compound & space group & system & functional & remark & result \\
\hline
HgGa$_{2}$Se$_{2}$ & - & (010) slab, ~9 Å thick ({11-20} of the parent hexagonal lattice), outermost Se replaced by S & sX-LDA & - & computed band gap 0.90 eV \\
TaWS3Se & - & neutral W vacancy in a sheet, 36-atom cell & DFT-r2SCAN & - & density of states within about 0.4 eV of the Fermi level 0.433 states/eV per atom \\
Sc$_{2}$Te$_{3}$ (scandium sesquitelluride) & Immm, no. 71 & - & r²SCAN+SOC & doubtful: it includes the strain energy of another functional's geometry & formation energy -1.41 eV/atom \\
WNi2Cu & P4/mmm & (110) surface, 3.8 Å film & SevenNet-l3i5 (machine-learned potential) & - & surface energy 2.40 J/m2 \\